Al substituting for Si in TiTaSi2 (space group P-6m2) (1 in 18) was studied in r²SCAN, where its N(E) within ~0.4 eV of E$_F$ equals 0.460 states/eV per atom.
Within PBEsol, a neutral zirconium-on-molybdenum antisite defect in ZrMoN$_2$ (space group P-6m2) (36-atom supercell) is found to have a N(E) within ~0.4 eV of E$_F$ of 0.248 states/eV per atom.
Within PBEsol, niobium on the zirconium site in ZrTi$_2$N$_3$ (space group P-3m1) (doped with 11.1% niobium) is found to have a N(E) within ~0.4 eV of E$_F$ of 0.385 states/eV per atom.
Within r2SCAN+SOC, tungsten on the molybdenum site (site 1 of 2) in MoN (space group P6$_3$/mmc) (doped with 25% tungsten) is found to have a N(E) within ~0.4 eV of E$_F$ of 0.357 states/eV per atom.
A neutral vacant molybdenum site in β-MoB$_2$ (space group R-3m) (24-atom supercell) was studied in r²SCAN, where its N(E) within ~0.4 eV of E$_F$ equals 0.281 states/eV per atom.
MoVS$_3$Se (space group P3m1) was studied in PBE+D3(BJ), where its N(E) within ~0.4 eV of E$_F$ equals 0.332 states/eV per atom, its spin polarization P close to the Fermi level equals -24.00 % and its maximum site-projected spin moment equals 0.683 Bohr magnetons.
Within LDA, fluorite-type PtAl$_2$ (space group Fm-3m) (remark: doubtful) is found to have a N(E) within ~0.4 eV of E$_F$ of 0.346 states/eV per atom.
Indium on the tin site (next to 4 Sn) in ordered Sn$_{0.5}$Ge$_{0.3}$Si$_{0.2}$ (space group Cm) (1 out of 15) was studied in LDA, where its N(E) within ~0.4 eV of E$_F$ equals 0.118 states/eV per atom.
Within revTPSS, zirconium on the chromium site in CrH$_2$ (space group Fm-3m) (1 out of 8) (remark: not the ground state) is found to have a N(E) within ~0.4 eV of E$_F$ of 0.507 states/eV per atom, a spin polarization P close to the Fermi level of 17.91 %, a M$_{tot}$ per cell of 15.41 Bohr magnetons and a maximum site-projected spin moment of 2.827 Bohr magnetons.
TiNb$_3$Co$_8$ (space group P-4m2) was studied in PBE, where its N(E) within ~0.4 eV of E$_F$ equals 1.463 states/eV per atom.
Ti$_2$CN (space group Pmm2) was studied in PBEsol (remark: doubtful), where its N(E) within ~0.4 eV of E$_F$ equals 0.653 states/eV per atom.
Gallium on the aluminum site (next to 8 Al, 1 Nb and 3 Ti) in TiNbAl$_6$ (space group C2/m) (1 out of 18) was studied in TPSS, where its N(E) within ~0.4 eV of E$_F$ equals 0.314 states/eV per atom.